With r²SCAN+rVV10, we obtain for monoclinic Ca3NiSn3 (C2/m, #12) a modulus of rigidity of 31 GPa and a Young's modulus of elasticity of 79 GPa.

With Boltzmann equation in r²SCAN, with Sn's mass set to 91.2, we obtain for dolomite-type SrSn(BO3)2 (R-3, #148) (temperature: 300, mass of: Sn, mass: 91.2) a relative coherence contribution to the lattice thermal conductivity at 300 K (BTE, r2SCAN, one element's mass changed) of 3.06 %, a r2SCAN BTE 4ph share of heat-carrying phonon scattering at T = 300 K with mass substitution on one element of 7.1 %, a mean free path above which phonons carry half of the heat at 300 K (Boltzmann transport equation, r²SCAN, altered mass for one element) of 40.3 nm, a lattice thermal conductivity along the a axis at 300 K from the Boltzmann transport equation in r2SCAN with the atomic mass of one element changed of 8.85 W m-1 K-1, a phonon thermal conductivity along the b axis at T = 300 K from r²SCAN Boltzmann transport calculations with the mass of one atomic species modified of 8.85 W m-1 K-1 and a r²SCAN Boltzmann transport lattice thermal conductivity κ_lat along c at 300 K with an artificial mass for one element of 5.50 W m-1 K-1.

With Boltzmann equation in r²SCAN+U, we obtain for tetragonal HfWO4 (I4_1/amd, #141) (remark: without scattering by spins) a ratio of maximum to minimum directional lattice thermal conductivity at 300 K from the Boltzmann transport equation with r2SCAN+U of 1.04, a lattice thermal conductivity along the least conductive direction at 300 K (BTE, r2SCAN+U) of 14.63 W m-1 K-1, an orientation-averaged phonon thermal conductivity at T = 300 K from r²SCAN+U Boltzmann transport calculations of 15.02 W m-1 K-1 and a r2SCAN+U direction-averaged lattice thermal conductivity κL for 20 nm grains at 300 K of 7.81 W m-1 K-1.

With r²SCAN, with independent particles, we obtain for tetragonal Hf3MnPt12 (P4/mmm, #123) a 365 nm k value of the film of 3.43 and an optical constant n of the film at a wavelength of 365 nm of 2.88.